{"compound": "K3AlF6", "space_group": "Fm-3m", "method": "r2SCAN+rVV10", "density [g/cm³]": 2.81, "energy above competing phases [meV/atom]": 21, "cohesive energy [eV/atom]": 4.63}
{"compound": "monoclinic Ru₄Mn₂BaO₁₁", "space_group": "C2/c, no. 15", "method": "r2SCAN", "density [g/cm³]": 6.78, "energy above competing phases [meV/atom]": 24, "cohesive energy [eV/atom]": 5.25}
{"compound": "LiFe3Ni12", "space_group": "P4/mmm", "method": "r2SCAN", "density [g/cm³]": 8.47, "energy above competing phases [meV/atom]": 12, "cohesive energy [eV/atom]": 4.55, "states at Fermi level [per eV per atom]": 0.51}
{"compound": "LaIrGe3", "space_group": "I4mm", "method": "r2SCAN", "density [g/cm³]": 9.12, "energy above competing phases [meV/atom]": -57, "cohesive energy [eV/atom]": 5.30, "states at Fermi level [per eV per atom]": 0.28}
{"compound": "monoclinic CsSbO₂", "space_group": "C2/c, no. 15", "method": "r2SCAN", "density [g/cm³]": 4.94, "energy above competing phases [meV/atom]": -37, "cohesive energy [eV/atom]": 3.84}
{"compound": "tetragonal GdLa₃O", "space_group": "P4/mmm, no. 123", "method": "r2SCAN", "density [g/cm³]": 7.11, "cohesive energy [eV/atom]": 4.91, "states at Fermi level [per eV per atom]": 0.83}
{"compound": "tetragonal CaWO₄ (calcium tungsten oxide)", "space_group": "I4₁/a, no. 88", "method": "r2SCAN", "density [g/cm³]": 6.13, "energy above competing phases [meV/atom]": -135, "cohesive energy [eV/atom]": 6.44, "experiment": "density = 6.12 g/cm³ (293 K)"}
{"compound": "Fe2Co2Al", "space_group": "R-3m", "method": "r2SCAN+rVV10", "density [g/cm³]": 7.40, "energy above competing phases [meV/atom]": 42, "cohesive energy [eV/atom]": 4.99, "states at Fermi level [per eV per atom]": 0.40}
{"compound": "orthorhombic yttrium chromite", "method": "r2SCAN+U", "density [g/cm³]": 5.73, "energy above competing phases [meV/atom]": -59, "experiment": "density = 5.746 g/cm³ (perovskite, from unit-cell volume)"}
{"compound": "monoclinic Bi₂Th₃N₂", "space_group": "C2/m, no. 12", "method": "r2SCAN", "density [g/cm³]": 10.55, "energy above competing phases [meV/atom]": -33, "cohesive energy [eV/atom]": 6.06, "states at Fermi level [per eV per atom]": 0.02}
{"compound": "tetragonal CoErB", "space_group": "P4/nmm, no. 129", "method": "r2SCAN", "density [g/cm³]": 8.65, "energy above competing phases [meV/atom]": -9, "states at Fermi level [per eV per atom]": 0.39}
{"compound": "cubic Zn₃MgS₄", "space_group": "P4̄3m, no. 215", "method": "r2SCAN", "density [g/cm³]": 3.56, "energy above competing phases [meV/atom]": 19, "cohesive energy [eV/atom]": 3.38}
{"compound": "hexagonal Al₃Mn", "space_group": "P6̄m2, no. 187", "system": "no spin", "method": "r2SCAN", "density [g/cm³]": 3.93, "cohesive energy [eV/atom]": 3.53, "states at Fermi level [per eV per atom]": 0.873, "experiment": "Al3Mn (phase not stated): density = 3.896 g/cm³ (X-ray)"}
{"compound": "cubic PdCs₂H₆", "space_group": "Fm3̄m, no. 225", "method": "r2SCAN", "density [g/cm³]": 3.45, "energy above competing phases [meV/atom]": -15, "cohesive energy [eV/atom]": 2.45}
{"compound": "trigonal MoAl₂F₉", "space_group": "P3̄m1, no. 164", "method": "r2SCAN+U", "density [g/cm³]": 3.32, "energy above competing phases [meV/atom]": 32}
{"compound": "Cs4CrSe4", "space_group": "P42/nmc", "method": "r2SCAN+rVV10", "density [g/cm³]": 4.19, "energy above competing phases [meV/atom]": -16, "cohesive energy [eV/atom]": 3.17}